Computed values

Within HSE06-D3(BJ)//r2SCAN+rVV10 with a ωB97M-V cluster correction, the reaction O-Cu(hfac)* + N2H4 → O-Cu(NHNH2)* + Hhfac (co-reactant's ligand exchange; following O-H* + Cu(hfac)2 → O-Cu(hfac)* + Hhfac; the grafted Cu is bonded to one O of the surface) on hydroxylated α-cristobalite SiO2(101) with 4.9 single silanols per nm² (1.63 nm² cell) (remark: not checked against measurements) is found to have an adsorption energy before reaction (negative if bound) of -1.60 eV, a ΔE_rxn from the separated reactants to the separated products of 0.49 eV, a reaction energy excluding product desorption (separated reactants to adsorbed products) of 0.48 eV and a desorption energy of the gaseous product of 0.01 eV.